Simulation summary

According to PBEsol, WMo₇Ir₅Pt₃ (space group Pm, monoclinic) (+2% uniaxial strain along [001]) has a unit-cell parameter a of 6.524 Å, a cell parameter along the b axis of 2.727 Å, a c-axis lattice parameter of 13.39 Å, a density ρ of 16.82 g cm⁻³, an average distance from each atom to its closest neighbor of 2.694 Å and a d_min(Mo–first shell) of 2.643 Å.

According to r2SCAN, LaTiO₂Se (space group P4/mmm, tetragonal) has a DOS near E_F (about ±0.2 eV) of 0.385 states/eV per atom.

According to LDA, In₂AlN₃ (space group R3, rhombohedral) has an electron effective mass of 0.10 m_0.

At the PBE level, HfZrSi₂O₈ (space group I4̄m2, tetragonal) (-2.4% uniaxial strain along [100]) shows a volume of 10.9 Å³/atom.

According to MACE-MPA-0 (machine-learned potential), HgHfCO (space group P3m1, trigonal) has a shear modulus (VRH average) of 29.87 GPa, a polycrystalline Young's modulus (Hill) of 82.64 GPa, a single-crystal elastic constant C11 of 170.5 GPa, a single-crystal elastic constant C12 of 100.8 GPa, a single-crystal elastic constant C13 of 87.10 GPa and a single-crystal elastic constant C33 of 174.2 GPa.

According to PBEsol, t-HfO₂ has a density ρ of 10.80 g cm⁻³, a unit-cell parameter a of 3.552 Å and a c-axis lattice parameter of 5.131 Å. When HfO2 (phase not stated) is measured, the density is 10.2 g/cm³.

According to PBEsol, AuAg (space group Pm) has an E_form of -0.05 eV/atom. Measurements on Ag0.5Au0.5 (alloy, Fm-3m) find a formation enthalpy of -0.95 kcal/mol (solid solution).

According to PET-OMat-S (machine-learned potential), CrNbCN (space group R3m, rhombohedral) has a shear modulus (VRH average) of 83.53 GPa, a polycrystalline Young's modulus (Hill) of 226.1 GPa, a single-crystal elastic constant C11 of 464.8 GPa, a single-crystal elastic constant C12 of 189.2 GPa, a single-crystal elastic constant C13 of 162.0 GPa and a single-crystal elastic constant C33 of 373.0 GPa.